trigonal HfNbS4 in P-3m1, No. 164 | PBE+D3(BJ) | a-axis lattice constant 3.469 Å | lattice parameter c 11.46 Å